Computed values

| crystal | space group | case | functional | result |
|---|---|---|---|---|
| Ta₃Ti₃Si₄ | Amm2 | - | DFT-PBEsol | calculated band gap E_g 0.0 eV |
| Mn8Sn | I4/mmm | +2% uniaxial strain along [001], other dimensions held | OFR2 | electronic DOS in a window of about ±0.2 eV centered on the Fermi energy 1.149 states/eV per atom |
| HgLi₂GeS₂Se₂ | Fmm2 | on the lattice of Li2HgSiS2Se2 | DFT-HSE06 | average nearest-neighbour interatomic distance 2.341 Å; average Ge-site bond length (4 nearest neighbors) 2.285 Å |
| ScCdPS | R3m | on the lattice of CdInPS | DFT-PBEsol | compression modulus 62 GPa |